Simulation summary

Within r2SCAN, CaMgIn (I4/mmm, no. 139) is found to have a hyperbolic window width of 0.00 eV and a mean imaginary part of the interband dielectric function from 800 to 2500 nm of 28.

Within r2SCAN, Y3Cu4Ga4 (Immm, no. 71) is found to have a hyperbolic window width of 0.00 eV and a mean imaginary part of the interband dielectric function from 800 to 2500 nm of 30.

Cu2AuZnAl (P2_1/m, no. 11) was studied in r2SCAN, where its hyperbolic window width equals 0.00 eV and its mean imaginary part of the interband dielectric function from 800 to 2500 nm equals 40.

Mg3Zn2Ga9 (Immm, no. 71) was studied in r2SCAN, where its hyperbolic window width equals 0.00 eV and its mean imaginary part of the interband dielectric function from 800 to 2500 nm equals 69.

Sc3Mg2 (P4/mmm, no. 123) was studied in r2SCAN, where its hyperbolic window width equals 0.00 eV and its mean imaginary part of the interband dielectric function from 800 to 2500 nm equals 27.

Ba3Pt7In2 (R-3m) was studied in r2SCAN, where its hyperbolic window width equals 0.00 eV and its mean imaginary part of the interband dielectric function from 800 to 2500 nm equals 35.

La3Mg2Au3In (Amm2) was studied in r2SCAN, where its hyperbolic window width equals 0.00 eV and its mean imaginary part of the interband dielectric function from 800 to 2500 nm equals 36.

ScNi2Si2 (I4/mmm) was studied in r2SCAN, where its hyperbolic window width equals 0.00 eV and its mean imaginary part of the interband dielectric function from 800 to 2500 nm equals 30.

Within r2SCAN, ErAl (Pbcm, no. 57) is found to have a hyperbolic window width of 0.00 eV and a mean imaginary part of the interband dielectric function from 800 to 2500 nm of 42.

Within r2SCAN, Ba2CuAu3Al4 (P-4m2, no. 115) is found to have a hyperbolic window width of 0.00 eV and a mean imaginary part of the interband dielectric function from 800 to 2500 nm of 39.

ScGaSi (C2/m, no. 12) was studied in r2SCAN, where its hyperbolic window width equals 0.00 eV and its mean imaginary part of the interband dielectric function from 800 to 2500 nm equals 48.

Zr4AuN2 (Cmcm, no. 63) was studied in r2SCAN, where its hyperbolic window width equals 0.00 eV and its mean imaginary part of the interband dielectric function from 800 to 2500 nm equals 36.

BaLa2Ni (R3m, no. 160) was studied in r2SCAN, where its hyperbolic window width equals 0.00 eV and its mean imaginary part of the interband dielectric function from 800 to 2500 nm equals 38.

Within r2SCAN, SrPd3P2 (C2/m) is found to have a hyperbolic window width of 0.00 eV and a mean imaginary part of the interband dielectric function from 800 to 2500 nm of 38.

Within r2SCAN, Y2RhGa8 (P4/mmm, no. 123) is found to have a hyperbolic window width of 0.00 eV and a mean imaginary part of the interband dielectric function from 800 to 2500 nm of 39.

CaAu2Al (R-3m, no. 166) was studied in r2SCAN, where its hyperbolic window width equals 0.00 eV and its mean imaginary part of the interband dielectric function from 800 to 2500 nm equals 15.

Within r2SCAN, La3Cu2In7 (Cmmm, no. 65) is found to have a hyperbolic window width of 0.00 eV and a mean imaginary part of the interband dielectric function from 800 to 2500 nm of 40.

Within r2SCAN, Ca2Pd2ZnGa (Ibam, no. 72) is found to have a hyperbolic window width of 0.00 eV and a mean imaginary part of the interband dielectric function from 800 to 2500 nm of 38.

Within r2SCAN, Cu15Ga (P4/mmm) is found to have a hyperbolic window width of 0.00 eV and a mean imaginary part of the interband dielectric function from 800 to 2500 nm of 17.

Within r2SCAN, Ba3ZrRu2O9 (P6_3/mmc, no. 194) is found to have a hyperbolic window width of 0.09 eV and a mean imaginary part of the interband dielectric function from 800 to 2500 nm of 3.0.

FeCo4 (C2/m, no. 12) was studied in r2SCAN, where its hyperbolic window width equals 0.00 eV and its mean imaginary part of the interband dielectric function from 800 to 2500 nm equals 19.

LaAu3Si (I4mm) was studied in r2SCAN, where its hyperbolic window width equals 0.00 eV and its mean imaginary part of the interband dielectric function from 800 to 2500 nm equals 31.

ScFe2B2 (I4/mmm, no. 139) was studied in r2SCAN, where its hyperbolic window width equals 0.00 eV and its mean imaginary part of the interband dielectric function from 800 to 2500 nm equals 34.

Within r2SCAN, CoIr (P-6m2, no. 187) is found to have a hyperbolic window width of 0.00 eV and a mean imaginary part of the interband dielectric function from 800 to 2500 nm of 37.

Within r2SCAN, LaY2Pt2AgIn3 (Amm2) is found to have a hyperbolic window width of 0.00 eV and a mean imaginary part of the interband dielectric function from 800 to 2500 nm of 29.

Within r2SCAN, Hf2NbVGe2 (Immm, no. 71) is found to have a hyperbolic window width of 0.00 eV and a mean imaginary part of the interband dielectric function from 800 to 2500 nm of 33.

Within r2SCAN, Y5PtSe4 (I4/mmm, no. 139) is found to have a hyperbolic window width of 0.00 eV and a mean imaginary part of the interband dielectric function from 800 to 2500 nm of 25.

Within r2SCAN, Mn2Fe (I4/mmm, no. 139) is found to have a hyperbolic window width of 0.00 eV and a mean imaginary part of the interband dielectric function from 800 to 2500 nm of 41.

Within r2SCAN, La2CuN2 (I4/mmm) is found to have a hyperbolic window width of 0.00 eV and a mean imaginary part of the interband dielectric function from 800 to 2500 nm of 6.7.

Co3Ru (P-6m2, no. 187) was studied in r2SCAN, where its hyperbolic window width equals 0.00 eV and its mean imaginary part of the interband dielectric function from 800 to 2500 nm equals 76.

Zr2RhPd (Amm2, no. 38) was studied in r2SCAN, where its hyperbolic window width equals 0.00 eV and its mean imaginary part of the interband dielectric function from 800 to 2500 nm equals 36.

Within r2SCAN+rVV10, Ba2RuZnN (P4/mmm) is found to have a hyperbolic window width of 0.00 eV and a mean imaginary part of the interband dielectric function from 800 to 2500 nm of 21.